La₆P₂Sb₃Te (No. 12)
functional: r2SCAN+rVV10
absorption of a small sphere in water (400 to 700 nm): 11 μm²/μm³
absorption of a small sphere in water (700 to 1350 nm): 3.4 μm²/μm³

Ag5In2Sn2 (P-1)
functional: r2SCAN
absorption of a small sphere in water (400 to 700 nm): 8.8 μm²/μm³
absorption of a small sphere in water (700 to 1350 nm): 2.2 μm²/μm³

Ag₃AuMg₄ (No. 166)
functional: r2SCAN
absorption of a small sphere in water (400 to 700 nm): 10 μm²/μm³
absorption of a small sphere in water (700 to 1350 nm): 2.9 μm²/μm³

Fe₃Rh (No. 71)
functional: r2SCAN
absorption of a small sphere in water (400 to 700 nm): 13 μm²/μm³
absorption of a small sphere in water (700 to 1350 nm): 5.1 μm²/μm³

Au₂Ga₂Sc₅ (No. 64)
functional: r2SCAN
absorption of a small sphere in water (400 to 700 nm): 23 μm²/μm³
absorption of a small sphere in water (700 to 1350 nm): 5.5 μm²/μm³

Sr2MgRhZn6 (R-3m)
functional: r2SCAN
absorption of a small sphere in water (400 to 700 nm): 29 μm²/μm³
absorption of a small sphere in water (700 to 1350 nm): 3.9 μm²/μm³

Bi₁₀Se₃ (No. 166)
functional: r2SCAN+rVV10
absorption of a small sphere in water (400 to 700 nm): 8.1 μm²/μm³
absorption of a small sphere in water (700 to 1350 nm): 2.9 μm²/μm³

Ca₂Pt₃Si₄Zn (No. 115)
functional: r2SCAN
absorption of a small sphere in water (400 to 700 nm): 28 μm²/μm³
absorption of a small sphere in water (700 to 1350 nm): 5.5 μm²/μm³

Sc4GeAs2Se (P2/m)
functional: r2SCAN
absorption of a small sphere in water (400 to 700 nm): 14 μm²/μm³
absorption of a small sphere in water (700 to 1350 nm): 6.2 μm²/μm³

Au₂Ca₅ (No. 15)
functional: r2SCAN
absorption of a small sphere in water (400 to 700 nm): 55 μm²/μm³
absorption of a small sphere in water (700 to 1350 nm): 6.8 μm²/μm³

Cu₂Pd₅Te (No. 139)
functional: r2SCAN
absorption of a small sphere in water (400 to 700 nm): 18 μm²/μm³
absorption of a small sphere in water (700 to 1350 nm): 4.0 μm²/μm³

PtRuScY (No. 216)
functional: r2SCAN
absorption of a small sphere in water (400 to 700 nm): 21 μm²/μm³
absorption of a small sphere in water (700 to 1350 nm): 5.3 μm²/μm³

Ag₄IrY₅ (No. 123)
functional: r2SCAN
absorption of a small sphere in water (400 to 700 nm): 30 μm²/μm³
absorption of a small sphere in water (700 to 1350 nm): 8.3 μm²/μm³

PdPt2Au9 (P4/mmm)
functional: r2SCAN
absorption of a small sphere in water (400 to 700 nm): 19 μm²/μm³
absorption of a small sphere in water (700 to 1350 nm): 5.3 μm²/μm³

HfPd₂Y (No. 123)
functional: r2SCAN
absorption of a small sphere in water (400 to 700 nm): 28 μm²/μm³
absorption of a small sphere in water (700 to 1350 nm): 6.9 μm²/μm³

Br₆IrK₂ (No. 225)
functional: r2SCAN+rVV10
absorption of a small sphere in water (400 to 700 nm): 2.0 μm²/μm³
absorption of a small sphere in water (700 to 1350 nm): 1.1 μm²/μm³